1. S2Sc (space group #12): Boltzmann equation in r2SCAN share of the lattice thermal conductivity that is tunnelling between modes at 300 K by the Boltzmann equation in r2SCAN 2.19 %, ratio of the lattice thermal conductivity in r2SCAN at 300 K in the best direction to that in the worst 2.64, lattice thermal conductivity in r2SCAN at 300 K in the worst direction 3.80 W/(m K), mean width of the phonons, as a share of their frequency, in r2SCAN at 300 K 1.6 %, mean lattice thermal conductivity at 300 K by the Boltzmann equation in r2SCAN 7.77 W/(m K)